Simulation summary

Q: What does r2SCAN+rVV10 give for RhBi₃Te (No. 11)?
A: The bare conduction-electron plasma energy Ep is 2.93 eV, the minimum Drude plasma frequency over polarization directions is 2.10 eV, the lowest plasmon energy is 16.47 eV, the solar absorptance αs (opaque) is 46 %, the fraction of daylight transmitted by a 10-nm-thick film is 19 % and the spectral width of the hyperbolic regime is 0.00 eV.

Q: What does r2SCAN give for LaRu₂Ga₅ (No. 71)?
A: The bare conduction-electron plasma energy Ep is 3.98 eV, the minimum Drude plasma frequency over polarization directions is 3.01 eV, the lowest plasmon energy is 14.09 eV, the −ε1/ε2 at 633 nm is 0.16, the solar absorptance αs (opaque) is 42 % and the fraction of daylight transmitted by a 10-nm-thick film is 31 %.